transition-state theory on optB88-vdW//r2SCAN+rVV10 predicts that the reaction O-H* + Hf(NO3)4 → O-Hf(NO3)3* + HNO3 at a full inhibitor layer of (dimethylamino)trimethylsilane (bound by SiMe3(NMe2) + H* → SiC3H9* + C2H7N; 2.5 per nm²) on amorphous HfO₂ surface with an OH density of 6.7 nm⁻² (1.19 nm² supercell, gas pressure 10 Pa) (remark: not checked against measurements; from a constrained structure, not a true saddle; one patch of a glass that a learned potential made; with estimated vibrations) has an Arrhenius activation energy of the reaction from the adsorbed state at 250 °C of 1.04 eV, a log10 of the surface reaction rate constant relative to the adsorbed state, k in s⁻¹, T = 250 °C of 0.0 and a decadic logarithm of the reaction probability per incident molecule at 250 °C of -10.5. transition-state theory on optB88-vdW//r2SCAN+rVV10 gives the reaction MoO2(acac)2 → MoO(acac)2* + O* (MoO2(acac)2 = bis(acetylacetonato)dioxomolybdenum) at a full inhibitor layer of (dimethylamino)trimethylsilane (bound by SiMe3(NMe2) → SiC5H14N* + ½ H2; 2.0 per nm²) on clean (110) surface of tungsten (1.48 nm² supercell, gas pressure 10 Pa) (remark: not checked against measurements; the inhibitors move aside, over an unknown barrier; with estimated vibrations) a log10 of the net rate per site in s⁻¹ at 150 °C, ignoring competing reactions of 1.6, a log10 of the net rate per site in s⁻¹ at 250 °C, ignoring competing reactions of 3.5 and a log10 of the net rate per site in s⁻¹ at 350 °C, ignoring competing reactions of 3.3. r2SCAN+rVV10 gives the reaction [C4H3S]* + Mo(CO)6 → [C4H3S]Mo(CO)5* + CO at a full inhibitor layer of thiophene (bound by thiophene → C4H3S* + ½ H2; 3.9 per nm²) on clean (100) surface of TiN (A = 1.78 nm² per cell) a dTS(Mo–S), reacting atoms of 3.07 Å and a dTS(Mo–C), reacting atoms of 3.16 Å. transition-state theory on rev-vdW-DF2//r2SCAN+rVV10 predicts that tetrakis(dimethylamido)hafnium adsorbed on a full inhibitor layer of phenol (bound by phenol → C6H5O* + ½ H2; 2.5 per nm²), less one molecule per cell, on bare Ru(0001) (1.57 nm² cell) (remark: not checked against measurements; with estimated vibrations) has an Arrhenius desorption activation energy of the intact molecule at 250 °C of 0.79 eV, a log10 k_des (k_des in s⁻¹) for desorption of the intact molecule at 150 °C of 9.6, a log10 k_des (k_des in s⁻¹) for desorption of the intact molecule at 250 °C of 11.4 and a log10 k_des (k_des in s⁻¹) for desorption of the intact molecule at 350 °C of 12.7. RPBE//r2SCAN+rVV10 gives the reaction Cl* + MoO2Cl2 → MoO2Cl3* (bound by one of its O in the place of that Cl) on Cl(0.5 ML, fourfold hollow)/Cu(100) in a c(2×2) structure (A = 1.01 nm² per cell) (remark: r2SCAN+rVV10 missed its lab check on barriers; a higher saddle may lie on the way; the saddle may be that of another motion) a barrier height measured from the adsorbed state of 1.45 eV and a saddle-point energy relative to the isolated reactants of 1.74 eV. transition-state theory on rev-vdW-DF2//r2SCAN+rVV10 gives the reaction O-H* + Ru(EtCp)2 → O-Ru(EtCp)* + EtCpH (Ru(EtCp)2 = bis(ethylcyclopentadienyl)ruthenium) at a full inhibitor layer of acetic acid (bound by AcOH + OH* → C2H3O2* + H2O; 3.4 per nm²), less one molecule per cell, on amorphous SiO₂ surface with an OH density of 4.1 nm⁻² (1.45 nm² supercell, gas pressure 10 Pa) (remark: not checked against measurements; one patch of a glass that a learned potential made; the slab has a lower form; with estimated vibrations) a log10 of the desorption rate constant of the gaseous product in s⁻¹ at 250 °C of 9.8.